Simulation summary

crystal; symmetry; method; theoretical smallest direct gap [eV]
RbYTe2; R-3m; HSE; 2.98